compound	space group	system	functional	magnetic-ion contribution to the states at the poorer edge of that gap [%]
Mn3O4	I41/amd	double counting: following, kelvin: 600	PBEsol+DMFT at 600 K	61